We ran transition-state theory on optB88-vdW//r2SCAN+rVV10 (no better than guessing on published processes) on the initial uptake of bis(tert-butylimido)bis(dimethylamido)molybdenum after the inhibitor aniline (100 Pa; a layer with a one-molecule gap in each cell wherever it stays) on clean Mo(110) vs. amorphous SiO2 with 4.1 OH/nm² (precursor pressure of 10 Pa) (remark: r2SCAN+rVV10 missed its lab check on sticking probabilities; first steps on ideal surfaces, not a film's selectivity; one patch of a glass that a learned potential made; the slab has a lower form; this approach missed its lab check on selectivity; uptake on Mo(110) is rough; uptake on SiO2 may be too high) and found that its log10 of the Mo(110)/SiO2 uptake rate ratio at 150 °C is -0.8.